Simulation summary

According to DFT-r2SCAN, rhombohedral Ba4Ta2WO12 in R3m has a gap slope with pressure of 6.8 meV/GPa, a computed gap slope with log volume of -0.81 eV, a computed least direct gap slope with log volume of -0.81 eV and a hydrostatic bulk modulus of 119 GPa.
According to r²SCAN+rVV10, triclinic C8H11NO3S2 in P-1 has a gap slope with pressure of -95.1 meV/GPa, a computed gap slope with log volume of 1.07 eV, a computed least direct gap slope with log volume of 0.96 eV and a hydrostatic bulk modulus of 11.2 GPa.